## SnZnSiO₅ (space group P2₁/c)
r2SCAN+rVV10 results
volume: 12.3 Å³/atom

## BeHgO₂ (space group P1)
r2SCAN+rVV10 results
density: 8.21 g/cm³
energy above competing phases: 134 meV/atom
cohesive energy: 4.18 eV/atom

## B (space group R-3m)
r2SCAN results
net moment: 0.00 μB/atom

## Co₃C₂ (space group P6₃/mmc)
r2SCAN results
volume: 11.5 Å³/atom

## Cu₂CaO₂ (space group I4₁/amd), light: 405, lifetime: 1, gap: HSE06, bands: semilocal
HSE06, without spin-orbit coupling results
theoretical band gap in the cell: 2.74 eV

## CuAgCaCl₄ (space group Pnma)
r2SCAN results
theoretical least direct gap: 2.32 eV

## AgMoAsS (space group Pmn2₁)
HSE06 results
theoretical least direct gap: 0.62 eV

## Nb₅Te₄ (space group I4/m)
r2SCAN results
energy of formation: -0.44 eV/atom

## FeMn₃Ta₂ (space group P4/mmm)
r2SCAN results
bulk modulus: 175 GPa

## WCuO₄ (space group C2/c)
r2SCAN+U results
remark: not an altermagnet
spin polarisation of a current along its best direction: 0.00 %
largest altermagnetic splitting: 0.00 eV
mean altermagnetic splitting: 0.000 eV

## SnPd₆GeSb (space group P-6)
r2SCAN results
shear modulus: 40 GPa
Young's modulus: 109 GPa

## Cr₃Ti₃GeSiSb (space group P-6)
r2SCAN results
shear modulus: 83 GPa
Young's modulus: 203 GPa

## GaRhFe₆N₂ (space group R-3m), double counting: fixed, bands: pbesol, kelvin: 600
PBEsol+DMFT at 600 K with a fixed double counting, paramagnetic results
paramagnet's gap by DMFT: 0.0 eV
mass enhancement by DMFT: 3.46
electronic heat capacity coefficient γ by DMFT, per formula unit: 123.8 mJ/(mol K²)
paramagnet's largest lasting local moment along one axis by DMFT: 1.59 μB
largest instantaneous local moment along one axis by DMFT: 2.29 μB

## GaLuO (space group P2₁/c)
r2SCAN results
volume: 16.0 Å³/atom

## Mn₂Ti₄Hf (space group R-3m)
r2SCAN results
largest atomic moment: 1.69 μB
magnetisation: 0.00 T
size of the spin polarisation at Fermi level: 0.00 %
lead of parallel spins over the best other order: -8 meV per magnetic atom

## MoCa₃O₅ (space group P1)
r2SCAN results
volume: 13.0 Å³/atom

## AlYO₃ perovskite
r2SCAN results
net moment: 0.00 μB/atom

## Al₃₆BeF₃₇ (space group P3), no spin
r2SCAN results
density: 2.93 g/cm³
cohesive energy: 4.78 eV/atom
states at Fermi level: 0.115 per eV per atom

## Cr₄ScLuSi₄ (space group C2/m)
r2SCAN results
bulk modulus: 105 GPa

## PaYCe₂O₈ (space group I-4m2)
r2SCAN results
energy of formation: -3.87 eV/atom

## MnMoP (space group Pnma)
r2SCAN results
volume: 12.7 Å³/atom

## TaCuSr₂O₆ (space group Fm-3m)
r2SCAN+U results
volume: 12.2 Å³/atom

## NiSrC (space group Cm)
r2SCAN results
volume: 17.9 Å³/atom

## Ga₃YO₆ (space group P2₁/c)
r2SCAN results
energy of formation: -2.51 eV/atom